{"compound": "TiIrGa5", "space_group": "P4/mmm", "system": "silicon dopant on a gallium site (11-fold site), dopant: Si, 10%", "method": "hybrid DFT (HSE06)", "near-Fermi-level density of states (DOS, window half-width ≈ 0.4 eV) [states/eV per atom]": 0.322}
{"compound": "Mg2Co2Ge", "space_group": "C2/m", "system": "arsenic dopant on a germanium site, 1 in every 6 substituted", "method": "AM05", "near-Fermi-level density of states (DOS, window half-width ≈ 0.4 eV) [states/eV per atom]": 0.678, "spin polarization ratio near the Fermi energy [%]": 0.03}
{"compound": "Ti6TaSiC4", "space_group": "P-6m2", "system": "scandium dopant on a tantalum site, 1 in every 4 substituted", "method": "DFT (r2SCAN)", "near-Fermi-level density of states (DOS, window half-width ≈ 0.4 eV) [states/eV per atom]": 0.424}
{"compound": "MnPtNi2N", "space_group": "P4/mmm", "method": "r2SCAN+rVV10", "near-Fermi-level density of states (DOS, window half-width ≈ 0.4 eV) [states/eV per atom]": 0.714, "spin polarization ratio near the Fermi energy [%]": -23.40, "largest local magnetic moment (spin contribution) [μB]": 3.287}
{"compound": "CaPt2AlGe", "space_group": "P4/nmm", "system": "Pb substituting for Al, 10% Pb", "method": "hybrid DFT (HSE06)", "near-Fermi-level density of states (DOS, window half-width ≈ 0.4 eV) [states/eV per atom]": 0.437}
{"compound": "Zr6AgIn", "space_group": "Pm-3", "system": "gallium dopant on an indium site, 1 in every 4 substituted", "method": "HISS", "near-Fermi-level density of states (DOS, window half-width ≈ 0.4 eV) [states/eV per atom]": 0.634}
{"compound": "Ru2Co5Cu5", "space_group": "P3m1", "system": "Au substituting for Co (site 5 of 5), 20% Au", "method": "DFT (PBEsol)", "near-Fermi-level density of states (DOS, window half-width ≈ 0.4 eV) [states/eV per atom]": 0.857, "spin polarization ratio near the Fermi energy [%]": -19.35, "net spin magnetic moment per cell [μB]": 5.241, "largest local magnetic moment (spin contribution) [μB]": 1.661}
{"compound": "ZrTi3N4", "space_group": "I4/mmm", "system": "carbon dopant on a nitrogen site (next to 4 Ti and 2 Zr), 1 in every 16 substituted", "method": "hybrid DFT (HSE06)", "near-Fermi-level density of states (DOS, window half-width ≈ 0.4 eV) [states/eV per atom]": 0.295}
{"compound": "HfTi2In", "space_group": "P4/mmm", "system": "zinc dopant on an indium site, 1 in every 8 substituted", "method": "hybrid DFT (HSE06)", "near-Fermi-level density of states (DOS, window half-width ≈ 0.4 eV) [states/eV per atom]": 0.791}
{"compound": "CrFeIr2", "space_group": "Pmm2", "method": "DFT (r2SCAN)", "remark": "doubtful: the cells may be in different spin or electronic states, so their differences needn't come from the stated change", "near-Fermi-level density of states (DOS, window half-width ≈ 0.4 eV) [states/eV per atom]": 0.896}
{"compound": "Ti6CoIn2", "space_group": "P-62m", "system": "lead dopant on an indium site, 1 in every 6 substituted", "method": "DFT-LDA", "near-Fermi-level density of states (DOS, window half-width ≈ 0.4 eV) [states/eV per atom]": 1.316}
{"compound": "MoAl5", "space_group": "R-3c", "method": "r2SCAN+SOC", "near-Fermi-level density of states (DOS, window half-width ≈ 0.4 eV) [states/eV per atom]": 0.243}
{"compound": "Sr2Cu3O5", "space_group": "Cmmm", "system": "calcium dopant on a strontium site, 1 in every 8 substituted", "method": "HISS", "near-Fermi-level density of states (DOS, window half-width ≈ 0.4 eV) [states/eV per atom]": 0.205}
{"compound": "Sc4Ru2GaSn", "space_group": "R-3m", "method": "DFT (r2SCAN)", "near-Fermi-level density of states (DOS, window half-width ≈ 0.4 eV) [states/eV per atom]": 0.479}
{"compound": "W3Mo5", "space_group": "Im-3m", "system": "Pb substituting for Mo (next to 8 Mo), 1 in 20", "method": "DFT (r2SCAN)", "near-Fermi-level density of states (DOS, window half-width ≈ 0.4 eV) [states/eV per atom]": 0.491}
{"compound": "AlB2 (aluminum diboride)", "space_group": "P6/mmm", "system": "cobalt dopant on an aluminum site, 1 in every 18 substituted", "method": "PBEsol+SOC", "remark": "doubtful", "near-Fermi-level density of states (DOS, window half-width ≈ 0.4 eV) [states/eV per atom]": 0.141, "net spin magnetic moment per cell [μB]": 1.832}
{"compound": "TaNbMo2P4", "space_group": "P3m1", "method": "TPSS", "near-Fermi-level density of states (DOS, window half-width ≈ 0.4 eV) [states/eV per atom]": 0.405}
{"compound": "Sr2Cu3Ga4Ge", "space_group": "P-4m2", "system": "Si substituting for Ga (site 1 of 3), 6.25% Si", "method": "hybrid DFT (HSE06)", "near-Fermi-level density of states (DOS, window half-width ≈ 0.4 eV) [states/eV per atom]": 0.314}
{"compound": "Zr4AlAs", "space_group": "P4/mcc", "system": "neutral missing arsenic atom, cell size N_atoms = 24", "method": "v2-sregTM", "near-Fermi-level density of states (DOS, window half-width ≈ 0.4 eV) [states/eV per atom]": 0.847}
{"compound": "YMnCo4", "space_group": "F-43m", "system": "neutral yttrium-on-manganese antisite defect, cell size N_atoms = 24", "method": "r2SCAN+rVV10", "near-Fermi-level density of states (DOS, window half-width ≈ 0.4 eV) [states/eV per atom]": 0.748, "spin polarization ratio near the Fermi energy [%]": -57.70, "net spin magnetic moment per cell [μB]": 34.35, "largest local magnetic moment (spin contribution) [μB]": 3.931}
{"compound": "Co8NiB2Si4", "space_group": "I-42m", "system": "neutral nickel-on-cobalt antisite defect, cell size N_atoms = 30", "method": "SOGGA", "near-Fermi-level density of states (DOS, window half-width ≈ 0.4 eV) [states/eV per atom]": 0.812}
{"compound": "CaLa3Pt8", "space_group": "R3m", "method": "DFT (r2SCAN)", "near-Fermi-level density of states (DOS, window half-width ≈ 0.4 eV) [states/eV per atom]": 0.508}
{"compound": "La5Si3O", "space_group": "Fmmm", "system": "neutral missing lanthanum atom (14-fold site), cell size N_atoms = 36", "method": "hybrid DFT (HSE06)", "near-Fermi-level density of states (DOS, window half-width ≈ 0.4 eV) [states/eV per atom]": 0.543}
{"compound": "VNi2Ga", "space_group": "I4/mmm", "method": "DFT (r2SCAN)", "remark": "doubtful: it relaxed to a cell whose proportions differ from the given one's by over 8%", "near-Fermi-level density of states (DOS, window half-width ≈ 0.4 eV) [states/eV per atom]": 0.872}
{"compound": "Lu5Si3O", "space_group": "Fmmm", "method": "DFT (r2SCAN)", "near-Fermi-level density of states (DOS, window half-width ≈ 0.4 eV) [states/eV per atom]": 0.559}
{"compound": "MoVS3Te", "space_group": "P3m1", "system": "iodine dopant on a tellurium site (next to 3 Mo), dopant: I, 25%", "method": "rVV10", "near-Fermi-level density of states (DOS, window half-width ≈ 0.4 eV) [states/eV per atom]": 0.407, "spin polarization ratio near the Fermi energy [%]": -26.44, "net spin magnetic moment per cell [μB]": 3.049, "largest local magnetic moment (spin contribution) [μB]": 0.795}
{"compound": "Ba3Fe2InO9", "space_group": "P-3m1", "method": "r2SCAN+rVV10", "near-Fermi-level density of states (DOS, window half-width ≈ 0.4 eV) [states/eV per atom]": 0.143, "spin polarization ratio near the Fermi energy [%]": 59.02, "largest local magnetic moment (spin contribution) [μB]": 3.009}
{"compound": "B2 zirconium cobalt", "space_group": "Pm-3m", "system": "neutral zirconium-on-cobalt antisite defect, cell size N_atoms = 32", "method": "BEEF-vdW", "remark": "not the ground state", "near-Fermi-level density of states (DOS, window half-width ≈ 0.4 eV) [states/eV per atom]": 1.002, "spin polarization ratio near the Fermi energy [%]": 12.90, "net spin magnetic moment per cell [μB]": 11.96, "largest local magnetic moment (spin contribution) [μB]": 1.043}
{"compound": "Mg2WRh3", "space_group": "P4/mmm", "system": "neutral tungsten-on-magnesium antisite defect, cell size N_atoms = 24", "method": "DFT (r2SCAN)", "near-Fermi-level density of states (DOS, window half-width ≈ 0.4 eV) [states/eV per atom]": 0.495}
{"compound": "Ti9Sc2Al25", "space_group": "Immm", "system": "middle pair", "method": "DFT (PBEsol)", "near-Fermi-level density of states (DOS, window half-width ≈ 0.4 eV) [states/eV per atom]": 0.569, "E_int of the pair (< 0 for attraction) [eV]": -0.311}
{"compound": "Au2Ga2Sb", "space_group": "P63/mmc", "method": "DFT (PBEsol)", "near-Fermi-level density of states (DOS, window half-width ≈ 0.4 eV) [states/eV per atom]": 0.354}
{"compound": "Nb4VC5", "space_group": "C2/m", "method": "DFT (r2SCAN)", "near-Fermi-level density of states (DOS, window half-width ≈ 0.4 eV) [states/eV per atom]": 0.400}